(1 0 0) Cd3Hg2S3Se2 surface (C2, #5), thickness t = 18.8 Å by DFT (LDA) -> ionisation energy 5.92 eV
(0 0 1) InSnI3 surface (C2/m, #12), thickness t = 11.6 Å by DFT-HSE06 -> ionisation energy 5.82 eV